Compound; Space group; Case; Theory; Remark; Result
Mg2SSe; Pmmn; (010) surface, 5.3 Å film; GGA-PBEsol; -; electron affinity χ 2.89 eV
tetragonal AgSO4(100) surface; I-4, tetragonal; 11.7 Å thick; GGA-PBEsol; -; work function φ 7.19 eV
hexagonal barium copper antimonide (BaCuSb); P6_3/mmc, hexagonal; (11-20) surface, 4.5 Å thick; r²SCAN; -; "average nearest-neighbour interatomic distance 2.720 angstrom; film thickness measured between the outermost atomic centers 2.493 angstrom; shortest interatomic distance 2.477 angstrom"
monoclinic cesium gold copper selenide (Cs2AuCuSe2); C2/m, monoclinic; (010) surface, 10.8 Å thick; r²SCAN; -; ionization potential (IP) 1.97 eV
RuRh2Pt; I-4m2; -; PET-OMAD-S (machine-learned potential); -; E_f 0.01 eV/atom
trigonal Bi2Sb4S2Te7; P3m1, trigonal; selenium replacing tellurium (site 5 of 7), sublattice concentration 1/21; SevenNet-0+D3(BJ) (machine-learned potential); -; substitutional energy -0.30 eV
tetragonal intermetallic Ti3Pd5; P4/mmm, tetragonal; iridium replacing titanium (next to 9 Pd and 5 Ti), sublattice concentration 1/12; optB88-vdW; -; near-Fermi-level density of states (DOS, window half-width ≈ 0.4 eV) 0.704 states/eV per atom
tetragonal intermetallic TiRu2Ni; P4/mmm, tetragonal; -; PET-OMat-S (machine-learned potential); -; mean atomic volume 13.4 Å3/atom
tetragonal Pb2SSe(101) surface; I4_1/amd, tetragonal; 10.7 Å thick; DFT-LDA; doubtful: it includes the strain energy of another functional's geometry; surface energy per unit area 0.39 J m⁻²
intermetallic Cu2Al; -; (001) surface slab, thickness ≈ 11 Å, In substituted for the outermost Al; LDA (VWN); -; near-Fermi-level density of states (DOS, window half-width ≈ 0.2 eV) 0.348 states/eV per atom
orthorhombic intermetallic NiPd3Cu2Sn2; Pmmm, orthorhombic; -; r²SCAN+rVV10; -; E_f -0.27 eV/atom
TiVCoAl; F-43m; -; r²SCAN+rVV10; -; "mh* (harmonic average over directions) 0.624 mₑ; maximum spin magnetic moment on a single atom 2.375 μ_B"
cubic intermetallic Sc2PdAg(110) surface; Fm-3m, cubic; 9.4 Å thick; rev-vdW-DF2; -; work function φ 3.73 eV
LaMn4Se8; R-3m; neutral Se vacancy (site 1 of 2), 26-atom cell; GGA-PBEsol; -; "average nearest-neighbor outward relaxation at the defect site 0.464 angstrom; largest displacement of a host atom 0.513 angstrom"
cubic cesium potassium iridium hydride (Cs2KIrH6); Fm-3m, cubic; neutral cesium vacancy, 40-atom host supercell; vdW-DF2; -; "net μ_spin per cell 1 μ_B; maximum spin magnetic moment on a single atom 0.189 μ_B"
cubic HfZr3Co4Ni4In4; P-43m, cubic; -; GGA-PBEsol; -; E_f -0.36 eV/atom
cubic intermetallic V3Al; Pm-3n, cubic; iridium replacing aluminum, sublattice concentration 1/8; GGA-PBEsol; -; substitutional energy -1.89 eV
cubic intermetallic TiVMoCo(110) surface; F-43m, cubic; 8.4 Å thick; r²SCAN; -; near-Fermi-level density of states (DOS, window half-width ≈ 0.2 eV) 0.839 states/eV per atom
tetragonal cobalt zirconium silicide (Co2ZrSi2); I4/mmm, tetragonal; gallium replacing cobalt, sublattice concentration 1/10; N12; -; substitutional energy 1.53 eV
tetragonal intermetallic MgPt8(110) surface; I4/mmm, tetragonal; 11.7 Å thick; EAM (force field); -; surface energy per unit area 2.59 J m⁻²
Ti5MnPt6; Immm; (001) surface, 17.6 Å film; r²SCAN; doubtful; surface energy per unit area 2.23 J m⁻²
tetragonal gold oxide (AuO); I4_1/a, tetragonal; fluorine replacing oxygen, sublattice concentration 1/16; r²SCAN+D3(BJ)-ATM; doubtful: it includes the strain energy of another functional's geometry; substitutional energy -0.13 eV
tetragonal Cs2RhF4Cl2(100) surface; I4/mmm, tetragonal; 3.5 Å thick; HSE; -; theoretical energy band gap 2.25 eV
intermetallic FeNi4; -; (100) surface slab, approximately 7 Å thick, {211} in cubic notation, with platinum replacing the outermost nickel; GGA-PBEsol; -; "near-Fermi-level density of states (DOS, window half-width ≈ 0.2 eV) 1.391 states/eV per atom; spin polarisation of the electronic states near the Fermi level -54.87 %; maximum spin magnetic moment on a single atom 2.749 μ_B"